Calculated properties

| formula | system | theory | remark | ¹⁷O quadrupolar coupling constant C_Q [MHz] |
|---|---|---|---|---|
| amorphous InGaZnO4 | O atom (bonded to 2 In and 1 Ga; 2.82 Å from the defect) at an O vacancy (charge 0; the missing O was bonded to 3 In and 1 Zn; nearest metals In at 1.5 Å, In at 2.0 Å, In at 2.4 Å, Zn at 2.5 Å and Zn at 3.1 Å) | LAK on r2SCAN geometries | such values missed their lab check; a learned potential made the glass | 3.25 |